Simulation summary

RPBE ΔSCF on r²SCAN+rVV10 geometries run on bare CoSi2(111), ending in a Si-Co-Si trilayer, N atom (bonded to 2 C and Si, and to Si of the surface) of intact adsorbed SiMe3(NMe2), coverage 0.91 per nm² (remark: its lab check passed, but had no case like this) finished: core-level N 1s binding energy (from the Fermi level, calibrated to one measured line) = 399.61 eV
PBEsol ΔSCF on r²SCAN+rVV10 geometries run on β-Si3N4(0001) with 6.0 NH2 and 6.0 NH per nm², N atom (in F5H5HfN3W; bonded to W and Hf; accepting an H bond from N) of the adsorbed product of the step Hf-N-H* + WF6 → Hf-N-WF5* + HF (earlier: HfCl4 binds at N-H and loses Cl as HCl, then NH3 replaces the grafted group's Cl with NH2, releasing HCl (three times)), coverage 0.67 per nm² (remark: its lab check passed, but had no case like this; the product may have lower forms) finished: core-level N 1s binding energy (from the vacuum level of the adsorbate-free surface, calibrated to one measured line) = 400.59 eV, core-level N 1s binding-energy shift (relative to the substrate's own line) = 0.04 eV
HSE06 ΔSCF on r²SCAN+rVV10 geometries run on AlN(0001) slab with a mixed top termination of 75% Al–NH2 and 25% Al–NH3, surface N atom (bonded to 3 H and Al; donating an H bond to Cl, donating 2 H bonds to N; 0.1 Å below the adsorbate-free surface's top heavy atom) beside reacted HCl (split into Cl (with no bond to the surface) and H (on N)), surface coverage 1.00 nm⁻² (remark: its lab check passed, but had no case like this; the slab has an unscreened polarization field; the slab's own field lowers the top's lines by roughly 0.55 eV against the substrate's; other products may be lower) finished: core-level N 1s binding energy (from the vacuum level of the adsorbate-free surface, calibrated to one measured line) = 402.99 eV, core-level N 1s binding-energy shift (relative to the substrate's own line) = 2.23 eV
HSE06 ΔSCF on r²SCAN+rVV10 geometries run on amorphous Al2O3 with 7.2 F per nm², N atom (bonded to 2 C, and to Al of the surface) of intact adsorbed pyridine, coverage 0.90 per nm² (remark: its lab check passed, but had no case like this; one small patch, and a learned potential made the glass; the surface is metastable, as it has a lower form) finished: core-level N 1s binding energy (from the vacuum level of the adsorbate-free surface, calibrated to one measured line) = 406.82 eV
PBEsol ΔSCF on r²SCAN+rVV10 geometries run on clean Cu(111), N atom (bonded to N and 2 C, and to Cu of the surface) of intact adsorbed Me2NNH2, surface coverage 1.14 nm⁻² (remark: its lab check passed, but had no case like this; the hole is probably overscreened in this small cell) finished: core-level N 1s binding energy (from the Fermi level, calibrated to one measured line) = 401.16 eV
PBEsol ΔSCF on r²SCAN+rVV10 geometries run on bare, unpassivated (100) TiN, surface N atom (bonded to H and 5 Ti; level with the adsorbate-free surface's top heavy atom) beside reacted HCOOH (split into CHO2 (on Ti) and H (on N)), surface coverage 0.86 nm⁻² (remark: its lab check passed, but had no case like this; other products may be lower) finished: core-level N 1s binding energy (from the Fermi level, calibrated to one measured line) = 397.80 eV, core-level N 1s binding-energy shift (relative to the substrate's own line) = 0.37 eV
RPBE ΔSCF on r²SCAN+rVV10 geometries run on bare C54-TiSi2(001), N atom (bonded to 2 C and Si) of intact adsorbed SiMe2(NMe2)2, coverage 0.64 per nm² (remark: its lab check passed, but had no case like this; the thin slab distorts; the surface is metastable, as it has a lower form; the hole is probably overscreened in this small cell) finished: core-level N 1s binding energy (from the Fermi level, calibrated to one measured line) = 399.52 eV
r²SCAN ΔSCF on r²SCAN+rVV10 geometries run on Ru(0001) surface with a monolayer of hydrogen adsorbed at fcc hollow sites, N atom (in C8H25N4Ti, which has no bond to the surface; bonded to H, 2 C and Ti) of reacted Ti(NMe2)4 (turned into C8H25N4Ti (with H from the slab, with no bond to the surface)), surface coverage 0.99 nm⁻² (remark: its lab check passed, but had no case like this; other products may be lower; the hole is probably overscreened in this small cell; a charge-transfer final state, so the main line may lie higher) finished: core-level N 1s binding energy (from the Fermi level, calibrated to one measured line) = 400.85 eV